First-principles data

monoclinic Ca3Au4Al7 (space group #12) | r2SCAN | CIE 1976 lightness 84 | a* value -1 | CIELAB b* 3 | C* 3
orthorhombic Rb2TaNiS4 (space group #70) | HSE06 | largest unsigned sphere-projected magnetic moment among nickel sites 0.91 μB
monoclinic Gd4B4O11F2 (space group #15) | r2SCAN | shear modulus 71.9 GPa | modulus of elasticity 187 GPa | negative ratio of transverse to axial strain 0.30 | volumetric mass density 6.80 g cm⁻³ | hydrostatic bulk modulus 153 GPa | A_U 0.16
orthorhombic ZnNiCoO(PO4)2 (space group #62) | r2SCAN+U | zinc 3d occupation number per atom 10 | normalized first moment of the occupied Zn 3d projected density of states about the VBM -4.95 eV | nickel 3d occupation number per atom 8.1 | normalized first moment of the occupied Ni 3d projected density of states about the VBM -2.57 eV | cobalt 3d occupation number per atom 6.8 | normalized first moment of the occupied Co 3d projected density of states about the VBM -4.36 eV
hexagonal ScIr4B (space group #191) | r2SCAN | electronic density of states at the Fermi level N(E_F) 0.70 per eV per atom
SrIrGaSn (space group R3m) | r2SCAN | unscreened Drude plasma energy 4.55 eV | lowest unscreened intraband plasma energy over electric-field directions 3.50 eV | energy of the lowest-lying plasmon 13.69 eV | plasmonic quality factor −ε_1/ε_2 at 633 nm 0.66 | solar absorptance at zero transmittance 46 % | T_vis of a 10 nm film 39 %
Rb3Ce3ZrSe8 (space group R-3m) | r2SCAN+rVV10 | E_hull 19 meV per atom | cohesive energy E_c 4.78 eV atom⁻¹ | volumetric mass density 4.60 g cm⁻³
orthorhombic MoCr2B4 (space group #71) | r2SCAN | ρλ along the worst axis 22.1 ×10⁻¹⁶ Ω m²
KCoHfSe3 (space group P21/m) | HSE06 | computed bandgap 1.2 eV
orthorhombic MgAgAu (space group #63) | r2SCAN | N(E_F) including spin-orbit coupling 0.24 per eV per atom
tetragonal Y5Cu2Te (space group #140) | r2SCAN | ρλ along the worst axis 64.5 ×10⁻¹⁶ Ω m²
Cs2KUF8 (space group I-4m2) | r2SCAN+U | volume per atom 21 Å³/atom